DFT-r2SCAN run on amorphous InGaZnO4, In atom (bonded to 5 O; 2.99 Å from the defect) at an O vacancy (charge +2; the missing O was bonded to 1 In, 1 Ga and 2 Zn; nearest metals Zn at 1.9 Å, Ga at 2.1 Å, Zn at 2.5 Å, In at 3.0 Å and Ga at 3.1 Å) (remark: such values missed their lab check, which had only other elements; a learned potential made the glass) finished: ¹¹⁵In nuclear quadrupole coupling constant (C_Q) = -145 MHz, asymmetry parameter of the nuclear quadrupole interaction = 0.89